We ran r2SCAN on Cr2CN (Ama2) and found that its ρ is 6.596 g/cm3, its ⟨dNN⟩ is 2.022 Å, its unit-cell edge length a is 5.154 Å, its cell parameter along the b axis is 9.372 Å and its lattice parameter c is 5.421 Å.
We ran r2SCAN on Ti (R-3m, No. 166) (-0.8% uniaxial strain parallel to [1-100]) and found that its electronic DOS in a window of about ±0.2 eV centered on the Fermi energy is 1.081 states/eV per atom, its avg. Fermi velocity vF is 2.944 10⁵ m/s, its strain energy per atom is 0.621 meV per atom and its applied uniaxial stress (σ > 0 for tension) is -1.105 GPa.
When Rb2Li2ZrTe4 (C222) is calculated with PET-MAD-S 1.6+D3(BJ) (machine-learned potential), the min. optical phonon freq. at Γ (imag. as negative) is 38.94 cm⁻¹.
We ran PET-OMAD-S (machine-learned potential) on Rb2ZrI3Br3 (R-3m, No. 166) and found that its V/N is 38 Å^3/atom.
When Pd3Fe7 (C2/m) (spins alternating (010) planes) is calculated with PBEsol, the V/N is 12 Å^3/atom.
We ran SOGGA11 on Sr2RuPdZn (Imm2) and found that its electronic DOS in a window of about ±0.2 eV centered on the Fermi energy is 0.790 states/eV per atom.
When Zn3SeTe2 (I-4m2, No. 119) is calculated with PBEsol, the conduction-band effective mass is 0.08 m_e.
We ran vdW-DF-C09 on FePt6Zn (P4/mmm, No. 123) and found that its electronic DOS in a window of about ±0.2 eV centered on the Fermi energy is 0.764 states/eV per atom, its spin polarization P close to the Fermi level is -1.78 % and its maximum local spin moment is 3.121 μB.
When V6SnPb (Pm-3, No. 200) is calculated with HSE06, the bulk modulus K is 182 GPa.
We ran HSE06 on NaP3O4Br2 (Amm2) and found that its formation energy from the elements is -0.9 eV/atom.
We ran MS-PBEl on Pd4Au5 (C2/m, No. 12) and found that its V/N is 16 Å^3/atom.
We ran revTPSS on Ge2TeS3 (C2, No. 5) (+1% uniaxial strain parallel to [010]) (remark: doubtful) and found that its harmonic mean of the directional hole effective masses is 0.738 m_e.
When Ta3V3In2 (I4mm, No. 107) is calculated with MACE-MPA-0 (machine-learned potential), the min. optical phonon freq. at Γ (imag. as negative) is 78.20 cm⁻¹.
We ran HSE06 on NaIn4I5 (R-3m, No. 166) (under biaxial strain of +1.2% in the (0001) plane) and found that its V/N is 42 Å^3/atom.
When BeCd6Te7 (R3, No. 146) is calculated with PET-OMAD-S (machine-learned potential), the V/N is 32 Å^3/atom.
When ReIr8 (I4/mmm) is calculated with LDA, the electronic DOS in a window of about ±0.2 eV centered on the Fermi energy is 0.741 states/eV per atom.